{"compound": "Zn4SnSiO8", "space_group": "P3m1", "method": "SevenNet-l3i5+D3(BJ) (machine-learned potential)", "remark": "without LO-TO splitting", "highest-frequency Γ mode without LO–TO splitting [1/cm]": 847}
{"compound": "Al2 B2 Cu2 Ni1", "space_group": "Cmmm", "method": "OFR2", "density of states within about 0.2 eV of the Fermi energy [states/eV per atom]": 0.309}
{"compound": "Ti2PdAg", "space_group": "Fm-3m", "method": "PET-OMat-S (machine-learned potential)", "remark": "without LO-TO splitting", "highest-frequency Γ mode without LO–TO splitting [1/cm]": 187}
{"compound": "Ge2 In4 La3", "space_group": "C2/m", "method": "DFT (LDA)", "calculated E_gap [eV]": 0.00}
{"compound": "In7Bi3As2Sb2", "space_group": "R3m", "method": "PET-MAD-S 1.6 (machine-learned potential)", "lowest optical phonon frequency at Γ (imaginary shown as negative) [1/cm]": 18.50}
{"compound": "Ir1 Mg1 Ru1 Ta1", "space_group": "F4̄3m", "method": "DFT (PBEsol)", "aggregate compressional wave velocity VP [km s⁻¹]": 5.394, "S-wave velocity of the polycrystalline material [km s⁻¹]": 3.013, "ΘD (elastic) [K]": 405.1}
{"compound": "Au1 Pd1 Ti1", "space_group": "I4mm", "method": "DFT (r2SCAN)", "unit-cell edge length a [Å]": 3.357, "c-axis lattice parameter [Å]": 8.522, "crystal density [g cm⁻³]": 12.15, "⟨dNN⟩ [Å]": 2.723, "min. Pd–1NN distance [Å]": 2.713, "longest Pd–X distance (X = first-shell neighbor) [Å]": 2.947}
{"compound": "RuSi (ruthenium monosilicide)", "space_group": "P4/nmm", "method": "rSCAN", "density of states within about 0.2 eV of the Fermi energy [states/eV per atom]": 0.449, "Fermi-surface average of vF [10⁵ m/s]": 4.101}